tetragonal AsGaInP (P-4m2, #115), P-site Ge (next to 4 In), site fraction 1/8 | r2SCAN+D3(BJ)-ATM (remark: doubtful) | net μ<sub>spin</sub> per cell 0.259 Bohr magnetons | largest single-site spin moment (m<sub>max</sub>) 0.063 Bohr magnetons
trigonal CsF<sub>6</sub>FeGa (P312, #149), neutral Ga self-interstitial, supercell of 27 atoms | optPBE-vdW | net μ<sub>spin</sub> per cell 11 Bohr magnetons | largest single-site spin moment (m<sub>max</sub>) 3.552 Bohr magnetons
rhombohedral AgCuF<sub>6</sub> (R-3, #148), Cu-site Zn, site fraction 1/4 | SCAN+rVV10 (remark: doubtful: the moment doesn't fit the electron count, so bands are partly filled on this k-mesh) | net μ<sub>spin</sub> per cell 2.074 Bohr magnetons | largest single-site spin moment (m<sub>max</sub>) 0.524 Bohr magnetons
Hf3Ti2S10, Cl substituting for S (site 3 of 5) in a sheet, 1 in 20 | r2SCAN+D3(BJ) (remark: doubtful) | net μ<sub>spin</sub> per cell 0.333 Bohr magnetons | largest single-site spin moment (m<sub>max</sub>) 0.197 Bohr magnetons
Sn2TiO4 (P42/mbc), Ga substituting for Sn, 1 in 8 | DFT-PBEsol | net μ<sub>spin</sub> per cell 1 Bohr magnetons | largest single-site spin moment (m<sub>max</sub>) 0.132 Bohr magnetons
beta-beryllium oxide, Be-site Pt, Pt doping level: 3.12% | WC | net μ<sub>spin</sub> per cell 2 Bohr magnetons | largest single-site spin moment (m<sub>max</sub>) 1.171 Bohr magnetons
CsRb2IrO4 (I-4m2), neutral O vacancy, 32-atom cell | hybrid DFT (HSE06) (remark: doubtful) | net μ<sub>spin</sub> per cell 8 Bohr magnetons
monoclinic FeKSSe (P2, #3), neutral Fe vacancy defect (site 2 of 2), supercell of 48 atoms | SCAN+rVV10 | net μ<sub>spin</sub> per cell 4.001 Bohr magnetons | largest single-site spin moment (m<sub>max</sub>) 3.390 Bohr magnetons
tetragonal Li<sub>2</sub>MnSe<sub>4</sub>Sn (I-4, #82), neutral Sn vacancy defect, supercell of 32 atoms | r2SCAN+rVV10 | net μ<sub>spin</sub> per cell 0.001 Bohr magnetons | largest single-site spin moment (m<sub>max</sub>) 4.133 Bohr magnetons
rhombohedral Al<sub>2</sub>As<sub>5</sub>Ga<sub>4</sub>P (R3, #146), neutral Al vacancy defect (site 2 of 2), supercell of 48 atoms | hybrid DFT (HSE06) (remark: doubtful) | net μ<sub>spin</sub> per cell 3 Bohr magnetons
trigonal ordered Sc<sub>0.5</sub>Al<sub>0.5</sub>N (P3m1, #156), Al-site Ge (site 1 of 2), site fraction 1/8 | hybrid DFT (HSE06) (remark: doubtful) | net μ<sub>spin</sub> per cell 0.500 Bohr magnetons | largest single-site spin moment (m<sub>max</sub>) 0.068 Bohr magnetons
tetragonal AsCl<sub>5</sub>Fr<sub>2</sub> (I4mm, #107), neutral Fr vacancy defect, supercell of 32 atoms | DFT-PBEsol (remark: doubtful: the moment doesn't fit the electron count, so bands are partly filled on this k-mesh) | net μ<sub>spin</sub> per cell 0.738 Bohr magnetons | largest single-site spin moment (m<sub>max</sub>) 0.062 Bohr magnetons
monoclinic ordered Mg<sub>0.25</sub>Zn<sub>0.75</sub>O (C2/m, #12), Zn-site Ni (site 2 of 2), Ni doping level: 16.7% | DFT-PBEsol | net μ<sub>spin</sub> per cell 2.016 Bohr magnetons | largest single-site spin moment (m<sub>max</sub>) 1.541 Bohr magnetons
orthorhombic CsPSSe<sub>2</sub> (Immm, #71), Se-site Bi, site fraction 1/16 | DFT (r2SCAN) | net μ<sub>spin</sub> per cell 1 Bohr magnetons | largest single-site spin moment (m<sub>max</sub>) 0.284 Bohr magnetons
monoclinic lithium indium tungstate (C2/c, #15), O-site Cl (site 4 of 4), site fraction 1/32 | DFT-PBEsol (remark: doubtful: the moment doesn't fit the electron count, so bands are partly filled on this k-mesh) | net μ<sub>spin</sub> per cell 0.809 Bohr magnetons | largest single-site spin moment (m<sub>max</sub>) 0.142 Bohr magnetons
tetragonal CrMo<sub>2</sub>N<sub>2</sub>Ta (P4mm, #99), N-site C (next to 4 Cr, 1 Mo and 1 Ta), site fraction 1/8 | hybrid DFT (HSE06) (remark: doubtful) | net μ<sub>spin</sub> per cell 7.278 Bohr magnetons | largest single-site spin moment (m<sub>max</sub>) 2.562 Bohr magnetons
B20 CoSi (P213), Be substituting for Si, 25% Be | SOGGA (remark: doubtful: the moment doesn't fit the electron count, so bands are partly filled on this k-mesh) | net μ<sub>spin</sub> per cell 1.756 Bohr magnetons | largest single-site spin moment (m<sub>max</sub>) 0.476 Bohr magnetons
rhombohedral IGZO (R3m, #160), In-site Au, site fraction 1/4 | LDA (VWN) (remark: doubtful: the moment doesn't fit the electron count, so bands are partly filled on this k-mesh) | net μ<sub>spin</sub> per cell 1.626 Bohr magnetons | largest single-site spin moment (m<sub>max</sub>) 0.699 Bohr magnetons
monoclinic ordered Ga<sub>0.2</sub>Al<sub>0.8</sub>N (Cm, #8), neutral interstitial F, supercell of 50 atoms | DD-RSH-CAM (remark: doubtful) | net μ<sub>spin</sub> per cell 1 Bohr magnetons
Ag<sub>2</sub>Se<sub>4</sub>W, W-site Nb in a sheet, site fraction 1/4 | BEEF-vdW (remark: doubtful) | net μ<sub>spin</sub> per cell 0.500 Bohr magnetons | largest single-site spin moment (m<sub>max</sub>) 0.052 Bohr magnetons
tetragonal Cl<sub>4</sub>KMgRb (I4mm, #107), Mg-site Sb, site fraction 1/5 | DFT-PBEsol | net μ<sub>spin</sub> per cell 1 Bohr magnetons | largest single-site spin moment (m<sub>max</sub>) 0.369 Bohr magnetons
cubic tetracalcium trialuminate (I-43m, #217), Al-site Rh, site fraction 1/12 | PBEsol+SOC | net μ<sub>spin</sub> per cell 1.976 Bohr magnetons | largest single-site spin moment (m<sub>max</sub>) 1.210 Bohr magnetons | maximum magnitude of the site-projected orbital moment 0.013 Bohr magnetons
ilmenite-type ZnTiO3 (R-3), V substituting for Zn, 25% V | DFT (r2SCAN) | net μ<sub>spin</sub> per cell 3 Bohr magnetons | largest single-site spin moment (m<sub>max</sub>) 2.086 Bohr magnetons
CrAlF6 (P-31c), Zn substituting for Al, 1 in 6 | DFT (r2SCAN) | net μ<sub>spin</sub> per cell 17 Bohr magnetons | largest single-site spin moment (m<sub>max</sub>) 2.381 Bohr magnetons